DFT results

We ran DFT-r2SCAN on ThCr2Si2-type RbCo2Se2 (I4/mmm) and found that its volume is 22 Å³ per atom. When ordered Hg0.4Zn0.6Se0.6Te0.4 (Cm) is calculated with DFT-HSE06, the volume is 28 Å³ per atom. When Pb2GeSe4 (Ama2) is calculated with DFT-r2SCAN, the volume is 29 Å³ per atom. We ran DFT-PBEsol on Ni16Fe6CoMn (Cmmm) and found that its volume is 11 Å³ per atom.